Relaxed structures from a DFT study of Cl on Se's site next to In on Zn's site in ZnSe (F-43m)

They can include metastable forms and reference structures, such as a clean host or a free molecule. Learned potentials proposed many of the starting structures, and made any amorphous part.

A periodic cell (ClInSe127Zn127, charge +2), relaxed in HSE06:
256
Lattice="-11.4021 11.4021 11.4021 11.4021 -11.4021 11.4021 11.4021 11.4021 -11.4021" pbc="T T T"
Se 9.977 9.997 -9.976
Zn 11.397 8.594 -8.557
Zn 8.544 11.422 -8.544
Se 10 7.138 -7.114
Se 7.129 9.979 -7.125
Zn 5.673 5.717 -5.668
Zn 11.397 5.696 -5.659
Zn 14.25 8.55 -5.703
Zn 8.544 8.575 -5.677
Zn 5.701 11.408 -5.697
Se 4.27 4.27 -4.269
Se 9.977 4.277 -4.255
Se 15.682 4.281 -4.271
Se 7.129 7.127 -4.274
Se 12.828 7.128 -4.273
Se 4.279 9.975 -4.277
Se 9.982 9.982 -4.271
Se 7.129 12.827 -4.277
Se 4.282 15.673 -4.281
Zn 2.866 11.4 -2.853
Zn 5.713 14.255 -2.854
Zn 2.883 17.119 -2.878
Zn 11.409 2.843 -2.83
Zn 17.106 2.849 -2.847
Zn 5.697 2.852 -2.838
Zn 2.846 5.701 -2.844
Zn 8.544 5.709 -2.83
Zn 14.252 5.698 -2.844
Zn 5.701 8.555 -2.844
Zn 11.398 8.551 -2.844
Zn 8.55 11.406 -2.847
Se 4.274 1.424 -1.422
Se 9.975 1.425 -1.421
Se 15.677 1.428 -1.426
Se 1.425 4.275 -1.424
Se 7.125 4.274 -1.421
Se 12.829 4.277 -1.421
Se 4.281 7.121 -1.428
Se 9.978 7.128 -1.421
Se 1.44 9.961 -1.435
Se 7.129 9.976 -1.426
Se 4.283 12.825 -1.428
Se 1.447 15.661 -1.435
Zn 0.188 17.291 -0.185
Zn 0.007 0.02 -0.007
Zn 5.704 0.003 -0.001
Zn 11.4 0.001 0.004
Zn 17.099 0.013 0.002
Zn 2.851 2.853 0
Zn 8.551 2.85 0.004
Zn 14.253 2.851 0.003
Zn 0.001 5.693 0.002
Zn 5.702 5.699 0.004
Zn 11.4 5.699 0.002
Zn 17.1 5.693 -0.002
Zn 2.864 8.533 0.004
Zn 14.24 8.539 -0.004
Zn 8.551 8.553 0.003
Zn 0.052 11.318 0.042
Zn 5.713 11.399 0.002
Zn 11.394 11.4 -0.002
Zn 2.904 14.257 0.004
Se 4.279 -1.421 1.431
Se 9.976 -1.425 1.425
Se 15.672 -1.418 1.42
Se 1.426 1.429 1.426
Se 7.126 1.425 1.425
Se 12.827 1.426 1.424
Se 18.527 1.429 1.424
Se -1.426 4.275 1.425
Se 4.276 4.276 1.425
Se 9.976 4.275 1.425
Se 15.678 4.275 1.425
Se 1.428 7.121 1.423
Se 7.127 7.126 1.424
Se 12.824 7.124 1.427
Se -1.423 9.951 1.428
Se 4.282 9.972 1.42
Se 9.976 9.977 1.425
Se 1.447 12.817 1.409
Se 7.13 12.827 1.424
Se 4.296 15.679 1.426
Se 1.436 18.539 1.448
Zn 2.85 0.006 2.847
Zn 8.549 -0.003 2.843
Zn 5.698 2.848 2.843
Zn -0.002 2.853 2.849
Zn 11.403 2.853 2.842
Zn 17.104 2.855 2.849
Zn 8.553 5.703 2.842
Zn 14.255 5.701 2.845
Zn 11.401 8.554 2.845
Zn 8.555 11.404 2.849
Zn 2.892 17.098 2.845
Zn 11.396 -2.848 2.85
Zn 17.075 -2.817 2.866
Zn 14.248 0.007 2.851
Zn -2.849 5.693 2.852
Zn 2.853 5.695 2.85
Zn 0.016 8.522 2.867
Zn 5.708 8.547 2.851
Zn -2.808 11.318 2.903
Zn 2.884 11.375 2.866
Zn 5.721 14.245 2.858
Zn 0.19 14.066 3.04
Zn -3.039 17.296 3.044
Se 4.278 -4.274 4.277
Se 15.677 -4.275 4.277
Se 1.426 -1.422 4.277
Se 7.128 -1.426 4.275
Se 12.829 -1.427 4.272
Se -1.425 1.429 4.278
Se 4.275 1.427 4.275
Se 9.978 1.423 4.269
Se 15.683 1.423 4.271
Se -4.275 4.275 4.276
Se 1.422 4.278 4.273
Se 7.124 4.277 4.269
Se 12.83 4.274 4.27
Se -1.428 7.121 4.279
Se 4.273 7.129 4.272
Se 9.974 7.13 4.27
Se 15.675 7.123 4.278
Se -4.286 9.961 4.291
Se 1.426 9.976 4.277
Se 7.123 9.983 4.271
Se 12.823 9.975 4.278
Se -1.442 12.818 4.298
Se 4.277 12.83 4.277
Se -4.286 15.661 4.298
Se 1.436 15.701 4.287
Zn 11.396 -5.701 5.704
Zn 8.547 -2.863 5.688
Zn 14.247 -2.846 5.706
Zn -0.004 0.006 5.701
Zn 5.689 -0.012 5.684
Zn 11.402 -0.002 5.682
Zn 2.837 2.846 5.688
Zn 8.546 2.846 5.668
Zn -2.851 2.853 5.702
Zn 14.266 2.855 5.683
Zn -5.695 5.701 5.697
Zn -0.001 5.695 5.704
Zn 5.698 5.701 5.682
Zn 11.418 5.718 5.672
Zn -2.847 8.533 5.715
Zn 2.855 8.547 5.706
Zn 8.555 8.566 5.683
Zn -5.704 11.4 5.717
Zn 0.015 11.375 5.735
Zn 5.707 11.402 5.705
Zn 2.873 14.246 5.724
Zn -2.847 14.256 5.755
Se 9.976 -7.127 7.127
Se 7.128 -4.277 7.126
Se 12.829 -4.279 7.124
Se 4.274 -1.427 7.125
Se 9.987 -1.438 7.114
Se 1.424 1.427 7.126
Se 7.126 1.426 7.117
Se 12.842 1.416 7.111
Se -1.426 4.276 7.127
Se 4.263 4.287 7.114
Se 9.979 4.278 7.1
Se -4.279 7.121 7.132
Se 1.421 7.129 7.124
Se 7.116 7.142 7.11
Se 12.828 7.127 7.126
Se -7.128 9.975 7.13
Se -1.431 9.972 7.133
Se 4.274 9.981 7.125
Se 9.971 9.983 7.121
Se -4.279 12.825 7.134
Se 1.426 12.83 7.128
Se 7.125 12.83 7.125
Zn 8.549 -5.709 8.549
Zn 5.689 -2.867 8.54
Zn 11.402 -2.87 8.549
Zn 8.51 -0.064 8.488
Zn 2.833 -0.012 8.54
Zn -0.008 2.848 8.549
Zn 5.637 2.809 8.488
Zn 11.454 2.893 8.468
Zn 2.831 5.702 8.549
Zn 8.593 5.754 8.467
Zn 5.698 8.567 8.549
Zn 11.417 8.585 8.525
Zn 8.553 11.415 8.548
Zn 11.4 -8.547 8.553
Zn -2.847 5.699 8.553
Zn 0 8.547 8.559
Zn -5.696 8.555 8.552
Zn -8.549 11.408 8.552
Zn -2.849 11.399 8.564
Zn 2.854 11.402 8.558
Se 10.067 1.356 9.908
Se 7.056 4.367 9.907
Se 9.975 -9.973 9.976
Se 7.126 -7.126 9.977
Se 4.275 -4.277 9.979
Se 9.978 -4.283 9.975
Se 1.424 -1.426 9.979
Se 7.126 -1.435 9.977
Se -1.426 1.425 9.977
Se 4.266 1.426 9.977
Se -4.272 4.274 9.976
Se 1.418 4.277 9.975
Se -7.125 7.127 9.98
Se -1.427 7.126 9.978
Se 4.26 7.142 9.967
Se 9.96 7.148 9.967
Se -9.976 9.979 9.98
Se -4.277 9.976 9.98
Se 1.42 9.983 9.974
Se 7.123 9.985 9.974
In 8.47 2.77 11.321
Zn 8.551 -8.548 11.402
Zn 8.546 -2.884 11.397
Zn 5.637 -0.064 11.361
Zn 2.817 2.846 11.397
Zn -2.847 2.851 11.402
Zn -5.681 5.709 11.395
Zn -0.009 5.703 11.404
Zn 5.616 5.754 11.444
Zn -8.529 8.575 11.396
Zn -2.848 8.553 11.402
Zn 2.832 8.566 11.406
Zn 8.555 8.605 11.406
Se 7.124 -4.283 12.829
Se 4.263 -1.438 12.839
Se 1.418 1.423 12.829
Se -1.426 4.275 12.827
Se 4.249 4.278 12.83
Cl 9.96 4.258 12.809
Se -4.272 7.128 12.829
Se 1.419 7.13 12.826
Se 7.116 7.148 12.811
Se 7.057 1.356 12.918
Zn -5.695 8.551 14.249
Zn 5.698 -2.87 14.253
Zn 2.831 -0.002 14.253
Zn -0.009 2.853 14.254
Zn 5.617 2.893 14.305
Zn -2.849 5.699 14.251
Zn 2.821 5.718 14.269
Se -1.427 1.426 15.678
Se 4.26 1.416 15.693
Se -4.272 4.277 15.68
Se 1.419 4.274 15.681
Se -1.424 7.124 15.675
Zn 2.855 -2.846 17.098
Zn 0 0.007 17.099
Zn -2.848 2.851 17.104
Zn 2.832 2.855 17.117
Zn -5.695 5.698 17.103
Se 1.42 1.423 18.534

A periodic cell (ClInSe127Zn127), relaxed in HSE06:
256
Lattice="-11.4021 11.4021 11.4021 11.4021 -11.4021 11.4021 11.4021 11.4021 -11.4021" pbc="T T T"
Se 9.977 9.976 -9.975
Zn 11.413 8.565 -8.54
Zn 8.549 11.397 -8.548
Se 9.979 7.144 -7.119
Se 7.12 9.979 -7.118
Se 9.984 12.813 -7.122
Se 7.087 15.594 -7.075
Zn 5.692 5.727 -5.693
Zn 11.412 5.734 -5.689
Zn 8.551 8.562 -5.69
Zn 5.689 11.393 -5.688
Zn 8.557 14.205 -5.673
Zn 5.694 17.092 -5.694
Se 7.121 7.142 -4.264
Se 12.841 7.145 -4.26
Se 4.257 9.979 -4.257
Se 9.981 9.978 -4.264
Se 7.12 12.801 -4.253
Se 4.269 15.676 -4.268
Se 9.99 4.335 -4.233
Zn 2.856 5.69 -2.857
Zn 5.704 14.254 -2.851
Zn 2.857 17.129 -2.858
Zn 5.699 2.851 -2.846
Zn 8.545 5.735 -2.818
Zn 14.264 5.708 -2.849
Zn 5.692 8.557 -2.84
Zn 11.411 8.562 -2.835
Zn 8.552 11.388 -2.829
Se 1.476 4.191 -1.463
Se 9.977 1.431 -1.432
Se 18.518 4.242 -1.435
Se 7.123 4.28 -1.422
Se 12.831 4.271 -1.433
Se 4.265 7.125 -1.425
Se 9.983 7.143 -1.404
Se 7.117 9.974 -1.408
Se 4.275 12.839 -1.424
Se 9.977 12.82 -1.412
Se 1.434 15.713 -1.434
Zn 0.166 11.742 -0.15
Zn 2.878 2.803 0.007
Zn 14.227 2.821 -0.008
Zn 19.956 2.84 0.003
Zn 8.552 2.853 -0.001
Zn 17.045 5.631 -0.026
Zn 5.691 5.697 0.004
Zn 11.408 5.694 -0.001
Zn 2.85 8.558 0.003
Zn 8.546 8.553 0.016
Zn 5.692 11.411 0.006
Zn 2.927 14.349 -0.017
Zn 0.006 17.129 -0.003
Zn 0.003 22.799 -0.001
Se 4.287 -1.424 1.431
Se 9.975 -1.424 1.428
Se 15.666 -1.424 1.422
Se 1.428 1.411 1.434
Se 7.138 1.418 1.426
Se 12.807 1.411 1.428
Se 18.524 1.41 1.421
Se 4.293 4.242 1.425
Se 15.644 4.226 1.43
Se 9.976 4.276 1.426
Se 1.472 7.041 1.373
Se 7.118 7.119 1.429
Se 12.835 7.119 1.424
Se 4.264 9.979 1.425
Se 9.978 9.979 1.425
Se 7.118 12.833 1.427
Se 1.529 12.964 1.44
Se -1.423 15.712 1.428
Se 4.318 15.737 1.439
Se 1.432 18.546 1.428
Cl -1.299 10.968 1.553
Zn -0.189 8.32 2.662
Zn 17.098 -2.84 2.849
Zn -0.005 2.845 2.846
Zn 17.08 2.81 2.849
Zn 5.689 8.544 2.846
Zn 11.408 8.552 2.839
Zn 2.8 11.37 2.846
Zn 8.544 11.397 2.841
Zn 11.389 -2.85 2.858
Zn 5.716 -2.841 2.861
Zn 2.86 -0.006 2.865
Zn 8.556 -0.002 2.861
Zn 14.233 -0.012 2.853
Zn 5.715 2.831 2.862
Zn 11.397 2.851 2.855
Zn 2.875 5.659 2.854
Zn 8.546 5.694 2.854
Zn 14.256 5.693 2.85
Zn 5.687 14.248 2.856
Zn 0.007 14.307 2.858
Zn -2.855 17.129 2.857
Zn 2.861 17.136 2.862
Zn -3.002 11.742 3.018
Se 1.27 9.899 4.122
Se 4.29 -4.257 4.291
Se 9.975 -4.283 4.285
Se 15.672 -4.262 4.274
Se 1.449 -1.432 4.301
Se 7.137 -1.423 4.292
Se 12.811 -1.426 4.286
Se 4.29 1.411 4.293
Se 9.973 1.43 4.285
Se 15.658 1.402 4.286
Se 1.428 4.257 4.279
Se 7.123 4.271 4.286
Se 12.825 4.276 4.278
Se -1.479 7.041 4.323
Se 4.258 7.125 4.268
Se 9.971 7.139 4.26
Se 15.67 7.121 4.292
Se 7.113 9.977 4.263
Se 4.243 12.811 4.261
Se 9.979 12.814 4.257
Se -4.286 15.713 4.286
Se 1.439 15.715 4.29
Se 7.117 15.673 4.28
Se -1.412 12.964 4.381
Zn 2.758 8.568 5.61
Zn 5.702 -5.695 5.713
Zn 8.558 -2.858 5.717
Zn 2.895 -2.833 5.747
Zn 14.25 -2.845 5.699
Zn 0.013 -0.006 5.712
Zn 5.714 -0.006 5.734
Zn 11.391 0.005 5.713
Zn 2.856 2.837 5.707
Zn 8.544 2.843 5.72
Zn 14.251 2.85 5.702
Zn 0.003 5.66 5.727
Zn 5.689 5.704 5.699
Zn 11.404 5.726 5.679
Zn -2.849 8.558 5.701
Zn 8.544 8.559 5.688
Zn -0.006 11.37 5.652
Zn 5.675 11.393 5.686
Zn 11.403 11.39 5.683
Zn 8.543 14.223 5.676
Zn 2.846 14.252 5.697
Zn -2.868 14.349 5.778
Se 7.127 -4.274 7.142
Se 12.843 -4.281 7.119
Se 9.973 -1.421 7.141
Se 1.441 1.411 7.142
Se 12.822 1.436 7.131
Se -1.427 4.242 7.145
Se 4.276 4.271 7.128
Se 9.964 4.322 7.097
Se -4.277 7.125 7.117
Se 1.416 7.125 7.109
Se 7.112 7.142 7.112
Se 12.824 7.14 7.122
Se -7.109 9.979 7.109
Se -1.426 9.979 7.116
Se 4.219 9.961 7.07
Se 9.973 9.978 7.116
Se -4.276 12.839 7.126
Se 1.409 12.81 7.095
Se 7.111 12.809 7.109
Se -7.119 15.676 7.12
Se 4.273 15.672 7.125
Se 4.341 -1.443 7.193
Se 7.143 1.407 7.162
Zn 8.524 -5.771 8.495
Zn 11.41 -2.853 8.528
Zn 11.41 2.926 8.499
Zn -2.848 5.697 8.543
Zn 2.847 5.704 8.54
Zn 8.54 5.729 8.543
Zn -0.005 8.544 8.541
Zn -5.691 8.557 8.544
Zn 5.664 8.564 8.515
Zn 11.399 8.562 8.547
Zn -8.539 11.393 8.54
Zn -2.846 11.411 8.544
Zn 2.834 11.393 8.526
Zn 8.54 11.396 8.542
Zn 0.005 14.248 8.538
Zn 5.689 14.229 8.541
Zn 8.525 -0.057 8.625
Zn 2.882 -0.006 8.565
Zn 14.236 0.007 8.566
Zn 0.01 2.831 8.567
Zn 5.705 2.846 8.556
Zn 5.825 -2.816 8.676
Se 10.059 -4.423 9.847
Se 9.957 1.532 9.902
Se 4.29 -4.274 9.979
Se 1.441 -1.423 9.989
Se 12.785 -1.401 10.014
Se 4.31 1.407 9.995
Se -4.273 4.28 9.974
Se 1.434 4.271 9.975
Se 7.115 4.307 9.967
Se -7.115 7.142 9.973
Se -1.423 7.119 9.97
Se 4.26 7.142 9.963
Se 9.973 7.142 9.973
Se -9.97 9.979 9.971
Se -4.26 9.974 9.968
Se 1.412 9.977 9.965
Se 7.105 9.972 9.957
Se -7.105 12.801 9.972
Se 4.257 12.809 9.962
Se 9.971 12.813 9.973
Se 7.317 -1.526 10.168
Zn 11.464 -5.797 11.332
Zn 2.865 -2.858 11.41
Zn 5.773 -0.057 11.377
Zn 0.009 -0.002 11.407
Zn 2.868 2.843 11.396
Zn -2.852 2.853 11.404
Zn 8.55 2.904 11.402
Zn -5.67 5.735 11.396
Zn 0.002 5.694 11.398
Zn 5.692 5.729 11.392
Zn -8.542 8.562 11.402
Zn -2.836 8.553 11.398
Zn 2.837 8.559 11.396
Zn 8.543 8.564 11.394
Zn -5.681 11.388 11.404
Zn -0.011 11.397 11.396
Zn 5.69 11.396 11.392
In 9.237 -3.121 12.089
Se 9.973 -7.125 12.825
Se 4.29 -1.421 12.824
Se 1.434 1.43 12.825
Se 7.05 1.532 12.808
Se -1.426 4.276 12.828
Se 4.246 4.322 12.816
Se -4.256 7.143 12.835
Se 1.408 7.139 12.823
Se 7.121 7.142 12.824
Se 6.995 -4.423 12.911
Zn 2.862 0.005 14.242
Zn 0.003 2.851 14.249
Zn 8.48 -5.797 14.316
Zn 5.677 -2.853 14.261
Zn 5.647 2.926 14.261
Zn -2.852 5.694 14.26
Zn 2.827 5.726 14.256
Se 7.162 -1.401 15.636
Se 1.434 -1.426 15.663
Se 4.279 1.436 15.673
Se 1.426 4.276 15.677
Zn 2.848 -2.845 17.102
Zn 5.714 0.007 17.088
Zn 2.85 2.85 17.102
Zn -0.002 5.693 17.108
Se 1.434 1.402 18.51
Se -1.421 4.226 18.495
Zn -0.002 2.81 19.932

A periodic cell (ClInSe127Zn127, charge +2), relaxed in DD-r2SCAN (15.6% exact exchange):
256
Lattice="-11.328 11.328 11.328 11.328 -11.328 11.328 11.328 11.328 -11.328" pbc="T T T"
Se 9.912 9.931 -9.911
Zn 11.323 8.538 -8.5
Zn 8.488 11.348 -8.489
Se 9.936 7.089 -7.07
Se 7.084 9.912 -7.08
Zn 5.664 11.332 -5.662
Zn 5.639 5.678 -5.634
Zn 11.323 5.66 -5.621
Zn 8.49 8.516 -5.643
Se 4.252 9.909 -4.251
Se 4.252 15.57 -4.251
Se 4.244 4.242 -4.243
Se 9.912 4.249 -4.228
Se 15.579 4.253 -4.245
Se 7.084 7.079 -4.248
Se 12.746 7.082 -4.244
Se 9.917 9.915 -4.245
Se 7.082 12.742 -4.249
Zn 2.861 17.006 -2.856
Zn 5.66 2.833 -2.819
Zn 11.334 2.825 -2.812
Zn 16.994 2.831 -2.829
Zn 2.828 5.663 -2.826
Zn 8.489 5.671 -2.812
Zn 14.159 5.661 -2.825
Zn 5.664 8.498 -2.827
Zn 11.324 8.496 -2.825
Zn 2.848 11.324 -2.836
Zn 8.494 11.33 -2.829
Zn 5.676 14.161 -2.836
Se 4.246 1.414 -1.413
Se 9.909 1.415 -1.412
Se 15.574 1.419 -1.418
Se 1.416 4.246 -1.416
Se 7.079 4.246 -1.412
Se 12.745 4.249 -1.412
Se 4.254 7.074 -1.42
Se 9.912 7.081 -1.412
Se 1.432 9.895 -1.427
Se 7.082 9.91 -1.418
Se 4.255 12.74 -1.419
Se 1.433 15.558 -1.422
Zn 0.18 17.173 -0.173
Zn 0.006 0.02 -0.007
Zn 5.666 0.002 -0.001
Zn 11.325 0.002 0.004
Zn 16.988 0.012 0.001
Zn 2.832 2.834 0
Zn 8.495 2.831 0.004
Zn 14.16 2.832 0.003
Zn 0.001 5.655 0.002
Zn 5.665 5.661 0.004
Zn 11.325 5.662 0.002
Zn 16.989 5.656 -0.002
Zn 2.846 8.477 0.004
Zn 8.495 8.497 0.003
Zn 14.146 8.483 -0.004
Zn 0.054 11.243 0.041
Zn 5.676 11.324 0.001
Zn 11.319 11.325 -0.002
Zn 2.884 14.163 0.003
Se 4.251 -1.413 1.422
Se 9.911 -1.416 1.415
Se 15.572 -1.411 1.41
Se 1.417 1.42 1.417
Se 7.079 1.415 1.416
Se 12.744 1.416 1.415
Se 18.407 1.419 1.414
Se -1.417 4.247 1.415
Se 4.248 4.248 1.415
Se 9.91 4.247 1.416
Se 15.575 4.247 1.416
Se 1.418 7.075 1.414
Se 7.08 7.08 1.415
Se 12.74 7.077 1.418
Se -1.415 9.887 1.418
Se 4.252 9.908 1.41
Se 9.911 9.912 1.416
Se 1.433 12.738 1.399
Se 7.083 12.743 1.414
Se 4.267 15.577 1.417
Se 1.425 18.417 1.441
Zn 11.321 -2.83 2.831
Zn 16.967 -2.802 2.846
Zn 2.831 0.006 2.829
Zn 8.493 -0.003 2.824
Zn 14.156 0.005 2.831
Zn -0.003 2.834 2.83
Zn 5.661 2.83 2.824
Zn 11.329 2.833 2.824
Zn 16.993 2.836 2.83
Zn -2.831 5.655 2.834
Zn 2.833 5.658 2.831
Zn 8.497 5.665 2.824
Zn 14.161 5.663 2.826
Zn 0.015 8.467 2.848
Zn 5.669 8.493 2.831
Zn 11.326 8.498 2.826
Zn 2.861 11.304 2.846
Zn 8.499 11.33 2.83
Zn 5.683 14.153 2.839
Zn 2.874 16.988 2.828
Zn -2.791 11.243 2.887
Zn 0.18 13.986 3.013
Zn -3.006 17.173 3.013
Se 15.576 -4.249 4.247
Se 7.081 -1.416 4.248
Se 12.747 -1.419 4.243
Se -1.416 1.42 4.25
Se 4.247 1.418 4.248
Se 9.913 1.413 4.241
Se 15.582 1.412 4.242
Se -4.248 4.246 4.248
Se 1.412 4.25 4.245
Se 7.077 4.25 4.241
Se 12.746 4.245 4.243
Se 4.244 7.083 4.243
Se 9.909 7.083 4.243
Se 1.414 9.913 4.247
Se 7.076 9.918 4.242
Se 4.248 12.748 4.248
Se 4.251 -4.246 4.251
Se 1.418 -1.412 4.25
Se -1.419 7.075 4.251
Se 15.572 7.075 4.252
Se -4.259 9.895 4.265
Se 12.739 9.908 4.252
Se -1.434 12.738 4.266
Se -4.255 15.558 4.266
Se 1.425 15.601 4.258
Zn 5.652 -0.011 5.648
Zn 11.329 -0.003 5.644
Zn 8.491 2.827 5.63
Zn 14.174 2.835 5.645
Zn 5.66 5.665 5.644
Zn 11.343 5.679 5.635
Zn 8.499 8.511 5.645
Zn 11.321 -5.665 5.666
Zn 2.831 -2.833 5.663
Zn 8.491 -2.845 5.651
Zn 14.156 -2.829 5.667
Zn -0.004 0.006 5.664
Zn -2.833 2.834 5.665
Zn 2.818 2.828 5.651
Zn -5.659 5.663 5.661
Zn -0.002 5.658 5.666
Zn -2.829 8.477 5.679
Zn 2.834 8.492 5.667
Zn -5.668 11.324 5.681
Zn 0.013 11.304 5.694
Zn 5.668 11.329 5.666
Zn -2.83 14.163 5.717
Zn 2.852 14.155 5.685
Se 9.911 -7.081 7.08
Se 12.747 -4.253 7.077
Se 7.081 -4.249 7.08
Se 4.247 -1.416 7.08
Se 9.923 -1.429 7.067
Se 1.415 1.418 7.08
Se 7.081 1.418 7.072
Se 12.76 1.405 7.063
Se -1.417 4.248 7.08
Se 9.913 4.25 7.055
Se 4.234 4.26 7.067
Se -4.252 7.074 7.087
Se 1.411 7.083 7.077
Se 7.068 7.097 7.063
Se 12.742 7.079 7.081
Se -7.084 9.909 7.085
Se -1.422 9.908 7.085
Se 4.244 9.917 7.077
Se 9.905 9.917 7.076
Se -4.252 12.74 7.088
Se 1.415 12.748 7.08
Se 7.078 12.747 7.079
Zn 8.456 -0.064 8.432
Zn 5.6 2.793 8.432
Zn 11.382 2.873 8.411
Zn 8.537 5.719 8.411
Zn 11.325 -8.492 8.498
Zn 8.493 -5.672 8.493
Zn 11.329 -2.852 8.493
Zn 5.652 -2.848 8.485
Zn 2.815 -0.011 8.485
Zn -0.009 2.83 8.493
Zn -2.829 5.662 8.498
Zn 2.811 5.665 8.493
Zn -5.66 8.498 8.497
Zn -0.002 8.493 8.502
Zn 5.66 8.513 8.492
Zn 11.341 8.526 8.472
Zn -8.494 11.332 8.497
Zn -2.832 11.324 8.509
Zn 2.833 11.329 8.501
Zn 8.496 11.34 8.492
Se 10.006 1.345 9.841
Se 7.009 4.343 9.841
Se 9.909 -9.909 9.911
Se 7.079 -7.08 9.911
Se 9.913 -4.255 9.91
Se 4.247 -4.249 9.914
Se 1.415 -1.416 9.914
Se 7.081 -1.424 9.914
Se -1.417 1.415 9.911
Se 4.239 1.418 9.914
Se -4.245 4.246 9.911
Se 1.408 4.25 9.91
Se -7.08 7.079 9.916
Se -1.418 7.08 9.912
Se 4.23 7.097 9.901
Se 9.894 7.098 9.906
Se -9.913 9.912 9.916
Se -4.25 9.91 9.915
Se 1.409 9.918 9.908
Se 7.076 9.92 9.909
In 8.417 2.753 11.249
Zn 8.495 -8.493 11.327
Zn 8.491 -2.866 11.323
Zn 5.6 -0.064 11.289
Zn -2.829 2.831 11.327
Zn 2.798 2.827 11.323
Zn -5.645 5.671 11.321
Zn -0.009 5.665 11.329
Zn -8.476 8.517 11.323
Zn -2.83 8.497 11.328
Zn 2.812 8.511 11.331
Zn 8.498 8.549 11.331
Zn 5.578 5.719 11.369
Se 7.077 -4.255 12.746
Se 1.408 1.413 12.746
Se -1.417 4.247 12.743
Se 4.222 4.25 12.746
Cl 9.908 4.244 12.74
Se -4.245 7.081 12.745
Se 1.41 7.083 12.741
Se 7.073 7.098 12.726
Se 4.234 -1.429 12.756
Se 7.009 1.345 12.839
Zn 5.66 -2.852 14.162
Zn 2.811 -0.003 14.162
Zn -0.009 2.833 14.162
Zn 5.578 2.873 14.215
Zn -2.831 5.662 14.158
Zn 2.803 5.679 14.176
Zn -5.658 8.496 14.157
Se -1.418 1.416 15.576
Se 4.23 1.405 15.593
Se -4.245 4.249 15.578
Se 1.41 4.245 15.579
Se -1.415 7.077 15.573
Zn 2.834 -2.829 16.989
Zn -0.002 0.005 16.989
Zn -2.83 2.832 16.993
Zn 2.812 2.835 17.007
Zn -5.658 5.661 16.992
Se 1.409 1.412 18.415
